First-principles data

compound; symmetry; method; result
Hg2ZnCl6; C2/c; r²SCAN+rVV10; "nearest neighbours (Zn–Cl) 2.23 Å; nearest neighbours (Hg–Cl) 2.38 Å"
HfZn2Ga2; Cmcm; DFT (r2SCAN); "reflectance (450 nm) 54 %; reflectance (550 nm) 54 %; reflectance (633 nm) 55 %; reflectance (650 nm) 55 %"
BaCa2Au9; No. 166; DFT (r2SCAN); volume 21.7 Å³ per atom
CsRb3K2Bi2; No. 156; r²SCAN+rVV10; distance to the next valence band 0.00 eV